Calculated properties

With TM, we obtain for Y<sub>2</sub>Co<sub>3</sub>Ge (R-3m) (remark: doubtful: the cells may be in different spin or electronic states, so their differences needn't come from the stated change) a DOS near E<sub>F</sub> (about ±0.4 eV) of 1.090 states/eV per atom.
With WC, we obtain for Zr<sub>2</sub>Zn<sub>3</sub> (P4/mbm) a DOS near E<sub>F</sub> (about ±0.4 eV) of 0.519 states/eV per atom.
Calculations on a Hf<sub>Ta</sub> center in TaVRh<sub>6</sub> (P4/mmm) (site fraction 1/4) with r2SCAN+D3(BJ)-ATM yield a DOS near E<sub>F</sub> (about ±0.4 eV) of 0.610 states/eV per atom.
Calculations on a Sb<sub>Sn</sub> center (site 3 of 3) in PdSn<sub>4</sub> (C2/m) (site fraction 1/24) with hybrid DFT (HSE06) yield a DOS near E<sub>F</sub> (about ±0.4 eV) of 0.403 states/eV per atom.
With DFT (LDA), we obtain for a Te<sub>Se</sub> center in ordered PdSe<sub>0.5</sub>S<sub>1.5</sub> (P2<sub>1</sub>) (site fraction 1/4) a DOS near E<sub>F</sub> (about ±0.4 eV) of 0.179 states/eV per atom.
Calculations on a neutral Zr vacancy (14-fold site) in Zr3ZnN (Cmcm) (30-atom cell) with hybrid DFT (HSE06) yield a DOS near E<sub>F</sub> (about ±0.4 eV) of 0.518 states/eV per atom.
With OFR2, we obtain for a Mn<sub>Ti</sub> center in TiNb<sub>2</sub>Ru<sub>3</sub> (P4/mmm) (site fraction 1/4) a DOS near E<sub>F</sub> (about ±0.4 eV) of 0.948 states/eV per atom, a spin polarization near the Fermi level of 6.18 %, a net μ<sub>spin</sub> per cell of 5.312 μB and a maximum site-projected spin moment of 3.825 μB.
With DFT (r2SCAN), we obtain for a neutral N<sub>i</sub> center in RuRh<sub>2</sub> (P-3m1) (27-atom simulation cell) a DOS near E<sub>F</sub> (about ±0.4 eV) of 1.028 states/eV per atom.
Calculations on La2Y2Al3Ga (P-4m2) with DFT-PBEsol yield a DOS near E<sub>F</sub> (about ±0.4 eV) of 0.468 states/eV per atom and a mixing enthalpy with respect to Fm-3m LaYAl<sub>2</sub> and Fm-3m LaYGa<sub>2</sub> of 5.423 meV/atom.
With hybrid DFT (HSE06), we obtain for ZrPt6Cu (P4/mmm) a DOS near E<sub>F</sub> (about ±0.4 eV) of 0.608 states/eV per atom.
Calculations on a neutral Nb<sub>Ti</sub> center in ordered TiTa<sub>2.5</sub>Nb<sub>0.5</sub> (I4/mmm) (32-atom simulation cell) with HSE12s yield a DOS near E<sub>F</sub> (about ±0.4 eV) of 1.235 states/eV per atom.
Calculations on a neutral V<sub>Ag</sub> center in Ti<sub>3</sub>AgAl<sub>4</sub> (P2/m) (32-atom simulation cell) with DFT (r2SCAN) yield a DOS near E<sub>F</sub> (about ±0.4 eV) of 0.699 states/eV per atom.
With DFT (r2SCAN), we obtain for a Lu<sub>In</sub> center in Pd<sub>3</sub>In (Pm-3m) (site fraction 1/8) a DOS near E<sub>F</sub> (about ±0.4 eV) of 0.676 states/eV per atom.
With DFT-PBEsol, we obtain for a neutral V<sub>In</sub> center in Hf<sub>4</sub>InTe<sub>8</sub> (R-3m) (52-atom simulation cell) a DOS near E<sub>F</sub> (about ±0.4 eV) of 0.338 states/eV per atom.
Calculations on a Si<sub>C</sub> center in γ-molybdenum monocarbide (P-6m2) (site fraction 1/18) with r2SCAN+SOC yield a DOS near E<sub>F</sub> (about ±0.4 eV) of 0.241 states/eV per atom.
Calculations on a neutral V<sub>Y</sub> center in YNi<sub>4</sub>In (F-43m) (24-atom simulation cell) with DFT-PBEsol yield a DOS near E<sub>F</sub> (about ±0.4 eV) of 0.910 states/eV per atom.
Calculations on Ba<sub>4</sub>Sr<sub>4</sub>Ca<sub>5</sub> (I4/m) with vdW-DF2 yield a DOS near E<sub>F</sub> (about ±0.4 eV) of 1.662 states/eV per atom.
Calculations on TaNb<sub>2</sub>W<sub>8</sub> (C2/m) with N12 yield a DOS near E<sub>F</sub> (about ±0.4 eV) of 0.440 states/eV per atom.
With r2SCAN+rVV10, we obtain for a neutral Vac<sub>C</sub> center (next to 6 V) in V<sub>3</sub>MnGa<sub>2</sub>C<sub>2</sub> (P3m1) (32-atom simulation cell) a DOS near E<sub>F</sub> (about ±0.4 eV) of 0.531 states/eV per atom, a spin polarization near the Fermi level of -10.00 % and a maximum site-projected spin moment of 2.759 μB.
With r2SCAN+SOC, we obtain for a neutral V<sub>N</sub> center (next to 2 Ca, 3 Hf and 1 Sc) in CaScHf<sub>2</sub>N<sub>4</sub> (Imma) (32-atom simulation cell) a DOS near E<sub>F</sub> (about ±0.4 eV) of 0.188 states/eV per atom.
With SCAN, we obtain for a neutral V<sub>Ge</sub> center (site 1 of 3) in Ge<sub>7</sub>C (R3m) (-1.6% biaxial strain in the (111) plane, 32-atom supercell) a DOS near E<sub>F</sub> (about ±0.4 eV) of 0.260 states/eV per atom.
Calculations on ZrPd3 (I4/mmm) with DFT (LDA) yield a DOS near E<sub>F</sub> (about ±0.4 eV) of 0.477 states/eV per atom.
With HSE12, we obtain for a W<sub>Nb</sub> center in NbV<sub>2</sub> (Fd-3m) (site fraction 1/8) a DOS near E<sub>F</sub> (about ±0.4 eV) of 0.851 states/eV per atom.
With DFT-PBEsol, we obtain for a neutral V<sub>Sc</sub> center in Sc<sub>4</sub>TiAs<sub>5</sub> (I4/m) (40-atom simulation cell) a DOS near E<sub>F</sub> (about ±0.4 eV) of 0.272 states/eV per atom.